r2SCAN meta-GGA run on MnPtCu2 in P4/mmm finished: states at the Fermi level per eV per atom of its element (Mn 3d) = 0.12, states at the Fermi level per eV per atom of its element (Pt 5d) = 0.098, states at the Fermi level per eV per atom of its element (Cu 3d) = 0.060
r2SCAN meta-GGA run on Co2Ni3As2 in Ibam finished: states at the Fermi level per eV per atom of its element (Co 3d) = 0.75, states at the Fermi level per eV per atom of its element (Ni 3d) = 0.57, states at the Fermi level per eV per atom of its element (As 4s) = 0.033, states at the Fermi level per eV per atom of its element (As 4p) = 0.18